Within transition-state theory on r²SCAN+rVV10, the reaction [C2H3O2]* + MoO2Br2 → Br* + [C2H3O2]MoO2Br at a full inhibitor layer of acetic acid (bound by AcOH + OH* → C2H3O2* + H2O; 3.4 per nm²) on a-SiO2 slab with 4.1 surface OH per nm² (10 Pa gas pressure, 1.45 nm² cell) (remark: not checked against measurements; a higher saddle may lie on the way; an unconfirmed saddle; one patch of a glass that a learned potential made; the by-product is still bonded; the slab has a lower form; with estimated vibrations) is found to have a log10 of the site-normalized net reaction rate in s⁻¹ at 250 °C, with competing channels neglected of -9.5, a log10 of the site-normalized net reaction rate in s⁻¹ at 400 °C, with competing channels neglected of -7.6 and a log10 of the site-normalized net reaction rate in s⁻¹ at 550 °C, with competing channels neglected of -6.4.